First-principles data

r²SCAN predicts that O-site As (AsO) in α-TeO2 has a Bader charge of the As atom in charge state +3 of 1.19 e, a Bader charge of the As atom in charge state +1 of 0.43 e and a Bader charge of the As atom in charge state -1 of -0.36 e.
r²SCAN gives the As interstitial (As_i) in fluorite CaF2 (remark: this charge state isn't settled) a Bader charge of the As atom in charge state -2 of -1.23 e and a Bader charge of the As atom in charge state -3 of -1.90 e.
r²SCAN predicts that Ce-site As (AsCe) in cubic CeO2 has a Bader charge of the As atom in charge state +1 of 2.79 e.
r2SCAN+rVV10 gives N-site As (AsN) in h-BN (P6_3/mmc) a Bader charge of the As atom in charge state 0 of -0.37 e and a Bader charge of the As atom in charge state -1 of -0.41 e.
r²SCAN gives the As interstitial (As_i) in YAG (Y3Al5O12) (Ia-3d) (remark: this charge state isn't settled) a Bader charge of the As atom in charge state +5 of 2.80 e, a Bader charge of the As atom in charge state +3 of 1.70 e, a Bader charge of the As atom in charge state +1 of 0.44 e and a Bader charge of the As atom in charge state -1 of -0.78 e.
r2SCAN+rVV10 gives Te-site As (AsTe) in α-GeTe (R3m) a Bader charge of the As atom in charge state -1 of -0.58 e.
r²SCAN predicts that As on O's site in β-Ga2O3 (C2/m) (on the 4i site with 3 Ga neighbours at a mean 1.87 Å) has a Bader charge of the As atom in charge state +5 of 1.82 e, a Bader charge of the As atom in charge state +1 of -0.07 e and a Bader charge of the As atom in charge state -1 of -0.83 e.
r²SCAN predicts that Hf-site As (AsHf) in Hf1 O4 Zr1 (P-1) (alloy with ordered site occupancies) has a Bader charge of the As atom in charge state +1 of 2.78 e and a Bader charge of the As atom in charge state -1 of 1.87 e.
r²SCAN gives As on Si's site in FeSi-type RuSi (P213) a Bader charge of the As atom in charge state +1 of -0.01 e.
r²SCAN predicts that Ga-site As (AsGa) in Ga1 In1 O4 Zn1 (R3m) (remark: this charge state isn't settled) has a Bader charge of the As atom in charge state +2 of 2.84 e and a Bader charge of the As atom in charge state 0 of 1.85 e.
r2SCAN+rVV10 predicts that a neutral As atom on N's site in clean (2×2)-reconstructed GaN(0001) with gallium adatoms (surface supercell of 1.05 nm²) (remark: includes a rearrangement of the surface) has a Bader charge of the As atom (in the fourth atomic layer) of -1.07 e.
r²SCAN gives Si-site As (AsSi) in beta-SiC a Bader charge of the As atom in charge state +1 of 1.38 e.